[DFT-LDA] Mn3Al2Ge (Cmmm): density of states within about 0.2 eV of the Fermi energy = 0.544 states/eV per atom, electron spin polarization in an energy window around E_F = -43.91 %, max. atomic spin moment m_s = 2.453 μB
[r²SCAN] Al5CuCo4 (P4/mmm): density of states within about 0.2 eV of the Fermi energy = 0.367 states/eV per atom